DFT results

formula, space group, case, method, remark, result
Au2MoTa, Cmmm, in the TaMoIr2 lattice, r2SCAN meta-GGA, -, mean nearest-neighbour distance 2.776 Å; avg. NN distance at the Au site (12 neighbors) 2.785 Å
GeTiO4, P21/c, in the GeSiO4 lattice, r2SCAN meta-GGA, -, mean nearest-neighbour distance 1.817 Å; avg. NN distance at the Ti site (6 neighbors) 1.875 Å
ZnPb3STe2Se, Pm, "uniaxial strain ∥ [001]: +2.4%, transverse dimensions constant", HSE06 hybrid DFT, -, mean nearest-neighbour distance 2.718 Å; minimum distance from S to its nearest neighbors 2.783 Å; maximum first-shell bond length around sulfur 2.832 Å
InSrF6, Fm-3m, in the CaInF6 lattice, r2SCAN meta-GGA, -, mean nearest-neighbour distance 2.050 Å; avg. NN distance at the Sr site (6 neighbors) 2.297 Å
Ni2HfSi2, I4/mmm, in the TiNi2Si2 lattice, r2SCAN meta-GGA, -, mean nearest-neighbour distance 2.342 Å; avg. NN distance at the Hf site (16 neighbors) 2.918 Å
Pt2TiGe3, Pm, in the HfPt2Ge3 lattice, r2SCAN meta-GGA, -, mean nearest-neighbour distance 2.496 Å; avg. NN distance at the Ti site (7 neighbors) 2.819 Å
R-niobia, -, +1.8% [010]/[001] shear strain, r2SCAN meta-GGA, doubtful: two programs disagree under PBEsol, mean nearest-neighbour distance 1.854 Å; minimum distance from O to its nearest neighbors 1.774 Å
InRh2Fe, R-3m, "(0001)-plane biaxial strain: +2%, cell clamped out of plane", r2SCAN meta-GGA, not the ground state, mean nearest-neighbour distance 2.691 Å; minimum distance from In to its nearest neighbors 2.695 Å; maximum first-shell bond length around indium 2.733 Å